Calculated properties

Crystal & Symmetry & Case & Method & Remark & Formation energy [eV] \\
\hline
SrPd$_{2}$ZnGa & I$\bar{4}$m2 & neutral vacant strontium site, 25-atom supercell, elemental reference states & r²SCAN & - & 3.54 \\
Sr$_{2}$AgGeSi$_{2}$ & Fmmm & neutral vacant strontium site (next to 2 Ag, 2 Ge and 8 Si), 24-atom supercell, elemental reference states & r²SCAN & - & 3.60 \\
Rb4MnBr6 & R-3c & neutral H interstitial, 44-atom cell, from the pure elements & r²SCAN & - & 1.49 \\
Fe5GaAl2 & I4/mmm & neutral Al-on-Ga antisite, 32-atom cell, from the pure elements & SevenNet-0 (machine-learned potential) & - & -0.47 \\
In$_{2}$GaAl$_{3}$N$_{6}$ & R3 & neutral vacant indium site (site 1 of 2), 48-atom supercell, elemental reference states & GGA-PBEsol & - & 6.02 \\
Ba$_{4}$SrIn$_{6}$ & P$\bar{6}$m2 & neutral nitrogen at an interstitial site, 33-atom supercell, elemental reference states & rev-vdW-DF2 & doubtful: it includes the strain energy of another functional's geometry & -0.78 \\
MgCd$_{2}$HgTe$_{4}$ & I$\bar{4}$2m & neutral mercury on the magnesium site, 40-atom supercell, elemental reference states & PET-OMAD-S+D3(BJ) (machine-learned potential) & - & 1.39 \\
Ta$_{4}$Cr$_{9}$ & R$\bar{3}$m & neutral vacant tantalum site (16-fold site), chromium-rich, 52 atoms/cell & OFR2 & doubtful: it includes the strain energy of another functional's geometry & 4.98 \\
SrCaSn$_{2}$Te$_{4}$ & P2/m & neutral vacant tellurium site (next to 2 Ca, 3 Sn and 1 Sr), 32-atom supercell, elemental reference states & HSE & doubtful: it includes the strain energy of another functional's geometry & 2.96 \\
MgCo & Fd$\bar{3}$m & neutral vacant cobalt site (site 2 of 2), magnesium-rich, 24 atoms/cell & SevenNet-0 (machine-learned potential) & - & 1.23 \\
TiNbAl$_{2}$ & P4/mmm & neutral vacant niobium site, 32-atom supercell, elemental reference states & TPSS & doubtful: it includes the strain energy of another functional's geometry & 1.94 \\
V$_{4}$C$_{3}$ & Cmmm & neutral vacant vanadium site (5-fold site), vanadium-rich, 28 atoms/cell & r²SCAN & - & 4.91 \\
CaMg6VO8 & P4/mmm & neutral Mg vacancy (site 2 of 3), 32-atom cell, from the pure elements & BLYP & doubtful: it includes the strain energy of another functional's geometry & 2.43 \\
CaMgTaN$_{3}$ & P2$_{1}$/m & neutral vacant nitrogen site (next to 3 Ca and 3 Ta), 24-atom supercell, elemental reference states & SevenNet-0 (machine-learned potential) & - & 3.57 \\
Zn$_{2}$STe & R3m & neutral vacant zinc site (next to 3 S and 1 Te), 32-atom supercell, elemental reference states & r²SCAN & doubtful & 2.66 \\
LaZrCo10 & Pmmm & neutral Co vacancy (site 1 of 5), 24-atom cell, from the pure elements & MACE-MPA-0 (machine-learned potential) & - & 1.57 \\
Ti$_{5}$Cu$_{3}$ & P4/mmm & neutral vacant copper site (site 1 of 2), copper-rich, 32 atoms/cell & r²SCAN & - & 1.52 \\
Ru$_{3}$IrCu$_{2}$Al$_{6}$ & P4mm & neutral vacant aluminum site (site 5 of 6), 48-atom supercell, elemental reference states & r²SCAN & - & 1.41 \\
Sc$_{3}$In$_{2}$Al$_{3}$N$_{8}$ & P2/m & neutral nitrogen self-interstitial, 32-atom supercell, elemental reference states & r²SCAN & - & 3.74 \\
Mg$_{4}$YCu$_{2}$ & R$\bar{3}$m & neutral yttrium on the magnesium site (4-fold site), 28-atom supercell, elemental reference states & r²SCAN & - & 0.60 \\
La$_{5}$ZnPb$_{3}$ & P6$_{3}$/mcm & neutral vacant zinc site, 36-atom supercell, elemental reference states & HSE & doubtful: it includes the strain energy of another functional's geometry & 0.25 \\
In$_{4}$Ga$_{2}$P$_{3}$As$_{3}$ & P$\bar{4}$m2 & neutral indium on the arsenic site (next to 4 Ga), 24-atom supercell, elemental reference states & r²SCAN & doubtful & 2.43 \\
ScRu$_{6}$P$_{4}$ & P$\bar{6}$m2 & neutral vacant ruthenium site (4-fold site), 33-atom supercell, elemental reference states & GGA-PBEsol & - & 1.48 \\
Mn3FeNi12 & Cmmm & neutral Ni vacancy (site 4 of 5), 32-atom cell, from the pure elements & GGA-PBEsol & - & 2.05 \\
Cd3ZnS4 & Cc & neutral H interstitial, 32-atom cell, from the pure elements & MACE-MPA-0 (machine-learned potential) & - & 1.06 \\
VWIr$_{2}$ & P4/mmm & neutral iridium on the vanadium site, 32-atom supercell, elemental reference states & rMS-RPBEl & doubtful: it includes the strain energy of another functional's geometry & 0.41 \\
Ge$_{2}$Si & C222$_{1}$ & neutral germanium on the silicon site, germanium-rich, 24 atoms/cell & HSE & doubtful: it includes the strain energy of another functional's geometry & 0.51 \\
VNbCSn & P$\bar{3}$m1 & neutral hydrogen at an interstitial site, 32-atom supercell, elemental reference states & PET-OMat-S (machine-learned potential) & - & 0.79 \\
MgAu$_{2}$ZnAl & P3m1 & neutral aluminum on the magnesium site, 30-atom supercell, elemental reference states & GGA-PBEsol & - & 0.35 \\
beta-KP$_{2}$BiSe$_{6}$ & - & neutral bismuth on the selenium site (site 5 of 6), 40-atom supercell, elemental reference states & r²SCAN & - & 1.55 \\
Ni$_{2}$Au$_{3}$CuSn$_{6}$ & P$\bar{3}$m1 & neutral vacant tin site (site 1 of 3), 36-atom supercell, elemental reference states & GGA-PBEsol & - & 1.64 \\
As$_{2}$OS$_{2}$ & P1 & neutral arsenic self-interstitial, 30-atom supercell, elemental reference states & r2SCAN+rVV10 & - & 1.96 \\